Computed values

formula & symmetry & case & functional & remark & result \\
\hline
rhombohedral strontium tungsten oxide Sr₃W₂O₉ & R3̄m, no. 166 & - & PET-MAD-S 1.6+D3(BJ) (machine-learned potential) & - & lowest zone-center optical phonon frequency (negative if imaginary) -80.07 cm^-1 \\
tetragonal lanthanum scandium silver fluoride LaScAg₂F₈ & I4/mmm, no. 139 & - & DFT (LDA) & doubtful & directionally averaged hole effective mass (harmonic mean) 8.158 m_0 \\
hexagonal La-Ag-Cd compound La₂AgCd₃ & P6̄m2, no. 187 & under an applied pressure of 1.5 GPa & MACE-MPA-0 (machine-learned potential) & - & average volume per atom 26 Å3/atom \\
tetragonal SnSiS₄ & I4̄, no. 82 & - & DFT-PBEsol & - & static dielectric constant 9 \\